Calculated properties

Compound & System & Functional & Remark & Transition level above valence band of bixbyite In2O3 (+1/0) [eV] & Transition level above valence band of bixbyite In2O3 (+1/-1) [eV] \\
\hline
H at an interstitial site near the interface between (001)-oriented bixbyite In$_2$O$_3$ and an amorphous Al$_2$O$_3$ overlayer & 0.9 Å into the bixbyite In2O3 from interface 1, bonded to 1 O at charge +1, bonded to 1 Al + 1 In at charge -1 & TASK & one site in one model; one charge is only metastable; includes a wider rearrangement of the stack; its depth differs with its charge; the same calculation in HSE06 missed its lab check & 5.11 & 3.23 \\